PBE+D3(BJ) run on Pt₂VSe₄Te₂ in C2/m, monoclinic, under uniaxial strain of +1.6% in the [010] direction, other dimensions fixed finished: net magnetic moment μ = 0.19 μB/atom
PBE+D3(BJ) run on RbCsFCl in P4mm, tetragonal (remark: doubtful: it includes the strain energy of another functional's geometry) finished: heat of formation = -2.37 eV atom⁻¹